At the DFT (r2SCAN) level, UIrGe (Pnma, #62) shows an average net Bader charge per U atom of 1.58 e, an average net Bader charge per Ir atom of -1.41 e and an average net Bader charge per Ge atom of -0.18 e. At the DFT (r2SCAN) level, SrSc2Ni9 (R-3m) shows an average net Bader charge per Sr atom of 1.24 e, an average net Bader charge per Sc atom of 1.55 e and an average net Bader charge per Ni atom of -0.48 e.